Computed values

According to r²SCAN+rVV10, a free-standing (-111) film of 8 cation layers cut from monoclinic (P21/c) ZrO2 (in-plane lattice relaxed, with areas as cut, bare) (remark: not checked against measurements; the k-mesh can miss a band edge) has an ionization energy averaged over both surfaces of 6.89 eV, an electron affinity referenced to the mean vacuum level of the two surfaces of 3.04 eV and a calculated band-gap energy (counting any surface states) of 3.85 eV. At the HSE06 on r²SCAN+rVV10 geometries level, an unsupported (001) nanosheet comprising 6 cationic layers of t-HfO2 (P42/nmc) (indexed on a 3.6 × 3.6 × 5.2 Å cell, 2×1 cell, bare) (remark: this method missed its lab check; it may have no barrier to the lower form; only metastable; the k-mesh can miss a band edge) shows an IP (bulk VBM, average of both sides) of 9.03 eV. At the r²SCAN+rVV10 level, a free-standing (111) film of 8 cation layers cut from polar orthorhombic (Pca21) Hf0.5Zr0.5O2 (polar axis c, Hf and Zr in alternate planes, bare) (remark: not checked against measurements; the k-mesh can miss a band edge) shows an ionization energy at the positive polar face of 4.10 eV, an ionization energy (IE) at the face with negative polarization charge of 7.21 eV, an EA of the positively polarized surface of 2.50 eV, an EA (negative polar face) of 5.61 eV and a calculated band-gap energy (counting any surface states) of 1.60 eV.